r2SCAN+rVV10 run on α-cristobalite SiO2 cut along the (101) plane and hydroxylated to 4.9 Q³ Si–OH groups per nm², etch step (*O)3Si(SH) + HF(g) + H2O(g) → (*O)2SiF(SH) + *OH + H2O(g) (HF breaking the Si-O back bond, with H2O as the proton's relay), 1.63 nm² slab model finished: zero-point correction to the activation barrier (from the adsorbed state) = 0.02 eV, zero-point correction to the transition-state energy (relative to the separated reactants) = 0.20 eV, zero-point correction to the co-adsorption energy of both molecules before reaction = 0.18 eV, zero-point correction to the reaction energy (from the separated reactants to the separated products) = 0.11 eV
r2SCAN+rVV10 run on otherwise saturated H/Si(001)-(2×1) surface, reaction SiF4(g) → SiF3* + F* (dissociative adsorption) at the two atoms of one dimer (bare Si and bare Si), lateral cell size 2.36 nm² finished: zero-point correction to the activation barrier (from the adsorbed state) = -0.02 eV, zero-point correction to the transition-state energy (relative to the separated reactants) = 0.00 eV, zero-point correction to the adsorption energy before reaction = 0.02 eV, zero-point correction to the reaction energy (from the separated reactants to the product) = 0.02 eV
r2SCAN+rVV10 run on Ru(0001)-(2×2)-O surface (0.25 ML, hcp sites), reaction RuCp2 → C10H9Ru* + H* (dissociative adsorption), lateral cell area of 1.01 nm² finished: zero-point correction to the activation barrier (from the adsorbed state) = -0.16 eV, zero-point correction to the transition-state energy (relative to the separated reactants) = -0.21 eV, zero-point correction to the adsorption energy before reaction = -0.05 eV, zero-point correction to the reaction energy (from the separated reactants to the product) = -0.16 eV
r2SCAN+rVV10 run on slab of AlN(0001) with H2O on one quarter of the topmost Al atoms and OH on all the others, etch step *Al + *OH + HF(g) + H2O(g) → *Al-F + H2O(g) + H2O(g) (HF turning OH into H2O, with H2O as the proton's relay), 1.00 nm² slab model (remark: other bonds change too; the polar slab has an unscreened field; the surface is metastable, as it has a lower form) finished: zero-point correction to the activation barrier (from an intermediate) = 0.00 eV, zero-point correction to the transition-state energy (relative to the separated reactants) = 0.23 eV, zero-point correction to the reaction energy (from the separated reactants to the separated products) = 0.00 eV
r2SCAN+rVV10 run on H-terminated Si(001)-(2×1) with one subsurface C atom directly below the reaction site, reaction PH3(g) + H* → PH2* + H2(g) (exchange with a surface group; the two bonds swap partners) at a surface Si atom, lateral cell area of 2.36 nm² finished: zero-point correction to the activation barrier (from the adsorbed state) = -0.09 eV, zero-point correction to the transition-state energy (relative to the separated reactants) = -0.05 eV, zero-point correction to the adsorption energy before reaction = 0.04 eV, zero-point correction to the reaction energy (from the separated reactants to the separated products) = -0.11 eV
r2SCAN+rVV10 run on otherwise H-terminated Si(001)-(2×1) with rebonded SB steps, reaction AsH3(g) → AsH2* + H* (dissociative adsorption; AsH2 goes to the Si atom and H to the Ge atom) at two neighbouring rebonded atoms at a step's foot (bare Si and bare Ge), lateral cell area of 4.73 nm² finished: zero-point correction to the activation barrier (from the adsorbed state) = -0.06 eV, zero-point correction to the transition-state energy (relative to the separated reactants) = 0.01 eV, zero-point correction to the adsorption energy before reaction = 0.07 eV, zero-point correction to the reaction energy (from the separated reactants to the product) = 0.05 eV
r2SCAN+rVV10 run on non-crystalline InGaZnO4 with 6.9 surface OH per nm², reaction O-H* + O-MoO2Cl* → (O)2MoO2* + HCl (later ligand exchange; following O-H* + MoO2Cl2 → O-MoO2Cl* + HCl; the grafted Mo is bonded to one O and one OH of the surface), lateral cell area of 1.16 nm² (remark: one patch of a glass that a learned potential made) finished: zero-point correction to the activation barrier = -0.07 eV, zero-point correction to the reaction energy (to the separated products) = -0.14 eV
r2SCAN+rVV10 run on Ge(001)-(2×1):H, reaction GeH4(g) + H* → GeH3* + H2(g) (exchange with a surface group; the molecule's Ge atom gives one of its own H atoms to the leaving group, and takes the surface's) at a surface Ge atom, lateral cell area of 2.56 nm² finished: zero-point correction to the activation barrier (from the adsorbed state) = -0.12 eV, zero-point correction to the transition-state energy (relative to the separated reactants) = -0.09 eV, zero-point correction to the adsorption energy before reaction = 0.03 eV, zero-point correction to the reaction energy (from the separated reactants to the separated products) = -0.10 eV
r2SCAN+rVV10 run on otherwise clean germanium(001)-2×1 with one tin atom bonded to the first atom as its dimer partner, reaction H* + H* → H2(g) (recombinative desorption) at neighbouring atoms of two dimers in one row (Ge-H and Ge-H), lateral cell area of 2.56 nm² finished: zero-point correction to the activation barrier = -0.11 eV, zero-point correction to the reaction energy (to the separated products) = -0.13 eV
r2SCAN+rVV10 run on bare β-Ga2O3(010) surface, reaction HfCl4 → HfCl3* + Cl* (dissociative adsorption), lateral cell area of 1.37 nm² finished: zero-point correction to the activation barrier (from the adsorbed state) = -0.01 eV, zero-point correction to the transition-state energy (relative to the separated reactants) = 0.04 eV, zero-point correction to the adsorption energy before reaction = 0.04 eV, zero-point correction to the reaction energy (from the separated reactants to the product) = 0.04 eV
r2SCAN+rVV10 run on Co(0001) with 1.2 Br per nm² on its terrace, etch step *Co + *Br → CoBr(g) (the Co is an adatom, and takes Br from the terrace), 0.84 nm² cell finished: zero-point correction to the activation barrier = -0.01 eV
r2SCAN+rVV10 run on clean m-HfO2(-111), etch step CH3F(g) → CH3 (on 1 O) + F (on 1 Hf) (CH3F breaking its C-F bond), A = 1.31 nm² per surface cell finished: zero-point correction to the activation barrier (from the adsorbed state) = -0.04 eV, zero-point correction to the transition-state energy (relative to the separated reactants) = 0.01 eV, zero-point correction to the adsorption energy before reaction = 0.05 eV, zero-point correction to the reaction energy (from the separated reactants to the product) = 0.05 eV
r2SCAN+rVV10 run on otherwise clean germanium(001)-2×1 with one boron atom bonded to the first atom as its dimer partner, reaction Cl* + H* → HCl(g) (recombinative desorption) at neighbouring atoms of two dimers in one row (Ge-Cl and Ge-H), lateral cell area of 2.56 nm² finished: zero-point correction to the activation barrier = -0.09 eV, zero-point correction to the reaction energy (to the separated products) = -0.06 eV
r2SCAN+rVV10 run on a-Si3N4 (NH2 areal density = 4.3 nm⁻², NH areal density = 4.3 nm⁻²), etch step (*N)3Si(NH2) + HF(g) → (*N)2SiF(NH2) + *NH (HF breaking the Si-N back bond, with a neighbouring group of the surface as the proton's relay), at the Si atom initially coordinated to four N atoms at 1.73, 1.73, 1.79 and 1.79 Å, breaking the 1.79 Å bond, 1.16 nm² supercell (remark: one patch of a glass that a learned potential made; one site of one small amorphous model; the surface is metastable, as it has a lower form) finished: zero-point correction to the activation barrier (from the adsorbed state) = 0.04 eV, zero-point correction to the transition-state energy (relative to the separated reactants) = 0.10 eV, zero-point correction to the adsorption energy before reaction = 0.07 eV
r2SCAN+rVV10 run on otherwise adsorbate-free GaN(10-10) surface, reaction Zn(C2H5)2(g) + NH2* → NH(ZnC2H5)* + C2H6(g) (exchange with a surface group; the two bonds swap partners) at a surface Ga atom, N-H at a neighbouring site, 1.32 nm² periodic surface cell (remark: the saddle covers only a later part of the step) finished: zero-point correction to the activation barrier (from the start of the path) = -0.15 eV, zero-point correction to the transition-state energy (relative to the separated reactants) = -0.08 eV
r2SCAN+rVV10 run on otherwise clean GaAs(111)A-2×2, reaction CH3* + H* → CH4(g) (recombinative desorption) at two bonded surface atoms (Ga-CH3 and As-H), lateral cell area of 1.66 nm² finished: zero-point correction to the activation barrier = -0.07 eV, zero-point correction to the reaction energy (to the separated products) = 0.04 eV